Computed values

Calculations on the point defect Zn_{Te}^× in ZnTe (I-4m2) (under -1% of biaxial strain in the (001) plane, 32-atom cell, Te-rich) with LDA (remark: doubtful: it includes the strain energy of another functional's geometry) yield an energy of formation of 4.0 eV.

Calculations on a neutral Ta-on-Ti antisite (next to 12 Al) in Ti2TaAl5 (P4/mmm) (32-atom cell, from the pure elements) with GGA-PBEsol yield an energy of formation of 0.6 eV.

Calculations on the point defect Vac_{S}^× (site 2 of 2) in NbS2Cl2 (C2/m) (30-atom cell, from the pure elements) with PBE+D3(BJ) yield an energy of formation of 0.8 eV.

With LDA, we obtain for the point defect Ge_{i}^× in GeBiSb3Te7 (P3m1) (36-atom cell, from the pure elements) (remark: doubtful: it includes the strain energy of another functional's geometry) an energy of formation of 1.3 eV.

Calculations on a neutral Sn-on-Au antisite in AuSn2 (Pbca) (24-atom cell, Sn-rich) with GGA-PBEsol yield an energy of formation of 0.6 eV.

Calculations on a neutral N vacancy (site 3 of 4) in Sn3N4 (P31c) (28-atom cell, N-rich) with PET-OMat-S (machine-learned potential) yield an energy of formation of 0.9 eV.

Calculations on the point defect Ga_{i}^× in Al2GaInSe6 (P1) (30-atom cell, from the pure elements) with PBE+D3(BJ) (remark: doubtful: it includes the strain energy of another functional's geometry) yield an energy of formation of 0.9 eV.

Calculations on the point defect In_{K}^× in InKS2 (R-3m) (28-atom cell, from the pure elements) with r²SCAN (remark: doubtful: it includes the strain energy of another functional's geometry) yield an energy of formation of 2.1 eV.

Calculations on the point defect Ge_{Si}^× in Ge3Si3N8 (R-3m) (28-atom cell, from the pure elements) with LDA yield an energy of formation of 2.8 eV.

With SevenNet-l3i5 (machine-learned potential), we obtain for the point defect Vac_{As}^× (site 1 of 5) in Ga6As5Sb (P1) (24-atom cell, from the pure elements) an energy of formation of 2.5 eV.

With GGA-PBEsol, we obtain for the point defect O_{i}^× in Al3GaO6 (R3) (40-atom cell, from the pure elements) an energy of formation of 3.2 eV.

With LDA, we obtain for the point defect Vac_{Ge}^× in SnGeO4 (Cmmm) (24-atom cell, from the pure elements) (remark: doubtful: it includes the strain energy of another functional's geometry) an energy of formation of 11.7 eV.

Calculations on the point defect Vac_{Mo}^× (site 2 of 2) in Mo2Ta2CN3 (P3m1) (32-atom cell, from the pure elements) with GGA-PBEsol yield an energy of formation of 1.3 eV.

With MACE-MPA-0 (machine-learned potential), we obtain for the point defect Vac_{Sn}^× in SnSiO4 (Cmmm) (under +1% of biaxial strain in the (001) plane ({001} on the underlying tetragonal axes), 24-atom cell, from the pure elements) an energy of formation of 8.3 eV.

With GGA-PBEsol, we obtain for the point defect Li_{i}^× in SnGe3 (P-4m2) (32-atom cell, Sn-rich) (remark: doubtful: it includes the strain energy of another functional's geometry) an energy of formation of -0.3 eV.

With GGA-PBEsol, we obtain for the point defect Vac_{As}^× (site 2 of 3) in In2PAs (Pm) (24-atom cell, from the pure elements) an energy of formation of 2.3 eV.

With GGA-PBEsol, we obtain for the point defect Vac_{In}^× in AlInZr4N2 (P-6m2) (under -2% of biaxial strain in the (0001) plane, 32-atom cell, from the pure elements) an energy of formation of 2.8 eV.

With r2SCAN+rVV10, we obtain for a neutral Cd-on-Ca antisite in CaCdSi2O6 (C2/c) (40-atom cell, from the pure elements) (remark: doubtful: it includes the strain energy of another functional's geometry) an energy of formation of 4.6 eV.

With GGA-PBEsol, we obtain for the point defect Al_{i}^× in AlIn5N6 (P3m1) (36-atom cell, from the pure elements) (remark: doubtful) an energy of formation of 2.5 eV.

Calculations on a neutral Ge vacancy (site 3 of 4) in Ge2Si5 (Cm) (42-atom cell, Si-rich) with MACE-MPA-0 (machine-learned potential) yield an energy of formation of 2.4 eV.

Calculations on the point defect Si_{P}^× in Hf2Si2PI (P4mm) (24-atom cell, from the pure elements) with GGA-PBEsol yield an energy of formation of 1.5 eV.

Calculations on the point defect Li_{i}^× in Ga2ScN3 (P3m1) (48-atom cell, from the pure elements) with GGA-PBEsol (remark: doubtful: it includes the strain energy of another functional's geometry) yield an energy of formation of 1.8 eV.

With LDA, we obtain for a neutral S-on-Mo antisite (site 4 of 4) in Mo4SSeTe6 (P3m1) (36-atom cell, from the pure elements) (remark: doubtful: it includes the strain energy of another functional's geometry) an energy of formation of 3.9 eV.

Calculations on the point defect Vac_{O}^× (site 4 of 4) in SnHfSi2O8 (Cmm2) (24-atom cell, from the pure elements) with GGA-PBE yield an energy of formation of 5.5 eV.